DFT-PBEsol run on TlNa2PBr6 [R-3] finished: heat of formation = -1.01 eV/atom
DFT-HSE06 run on Ni4YGe [Cmmm] finished: heat of formation = -0.49 eV/atom
DFT-PBEsol run on Lu3LaTe4F4 [Imm2] finished: heat of formation = -2.47 eV/atom
BEEF-vdW run on Al4Pt2MoTi [Pmmm] finished: heat of formation = -0.58 eV/atom
DFT-r2SCAN run on AlCuSr2 [R3m] finished: heat of formation = -0.15 eV/atom
DFT-HSE06 run on NbAg2LiSeS3 [Cm] finished: heat of formation = -0.82 eV/atom
DFT (LDA) run on Mo3NbTa2C3 [P3m1] finished: heat of formation = -0.42 eV/atom
DFT-HSE06 run on Al7Ir [Cmmm] (remark: doubtful: it includes the strain energy of another functional's geometry) finished: heat of formation = -0.28 eV/atom
vdW-DF run on MgScAuCu [F-43m] finished: heat of formation = -0.52 eV/atom
vdW-DF3-opt2 run on Ag3Au4 [I4/mmm] (remark: doubtful: it includes the strain energy of another functional's geometry) finished: heat of formation = -0.04 eV/atom
MS0 run on GaAlInBP4 [Pm] finished: heat of formation = -0.26 eV/atom
DFT-HSE06 run on CsRbThPbS4 [P2/m] finished: heat of formation = -1.54 eV/atom
SevenNet-0 (machine-learned potential) run on Al6PtNiRh4 [I4/mmm] finished: heat of formation = -1.03 eV/atom
DFT-PBEsol run on MgZn4Se3Te2 [R3m] finished: heat of formation = -0.60 eV/atom
r2SCAN+D3(BJ)-ATM run on AuKSe2O8 [P-1] (remark: doubtful: it includes the strain energy of another functional's geometry) finished: heat of formation = -0.77 eV/atom
SOGGA run on Zn2Cd2S3Te [R3m] finished: heat of formation = -0.51 eV/atom
DFT-PBEsol run on Zn6InMg3Ca2 [I4mm] finished: heat of formation = -0.11 eV/atom
DFT-r2SCAN run on BiRbFr2H5F [I4mm] finished: heat of formation = -0.49 eV/atom
DFT-r2SCAN run on Ga3InPSb3 [Amm2] finished: heat of formation = -0.19 eV/atom
rev-vdW-DF2 run on Y4AsBi2Sb [Cmmm] (remark: doubtful: it includes the strain energy of another functional's geometry) finished: heat of formation = -1.13 eV/atom
r2SCAN+D3(BJ)-ATM run on Lu2Sn2O7 [C2/m] finished: heat of formation = -2.68 eV/atom
DFT-HSE06 run on ordered Sc0.625Al0.375N [R-3m] finished: heat of formation = -1.74 eV/atom
SCAN run on WTa [Pmm2] finished: heat of formation = 0.07 eV/atom
DFT (LDA) run on NaClF6 [R-3] (remark: doubtful: it relaxed to a cell whose proportions differ from the given one's by over 8%) finished: heat of formation = -1.51 eV/atom
DFT (LDA) run on Ga2In2STe3 [P3m1] finished: heat of formation = -0.38 eV/atom
DFT-PBEsol run on Hf6NbCr2In3 [Cmmm] finished: heat of formation = -0.09 eV/atom
RPA@r2SCAN run on KLaSeTe [R3m] finished: heat of formation = -1.82 eV/atom
PET-MAD-S 1.6+D3(BJ) (machine-learned potential) run on Bi2Se2ICl [Cm] finished: heat of formation = -0.70 eV/atom
DFT-r2SCAN run on MgAgScTe3 [Cm] finished: heat of formation = -0.87 eV/atom
DFT (LDA) run on Ti2GeO [R3m] finished: heat of formation = -1.63 eV/atom
DFT (LDA) run on Mo2Ta3 [I4/mmm] (remark: doubtful: it includes the strain energy of another functional's geometry) finished: heat of formation = -0.15 eV/atom
DFT-PBEsol run on Zn2Ca2OSe2F2 [I4/mmm] finished: heat of formation = -2.12 eV/atom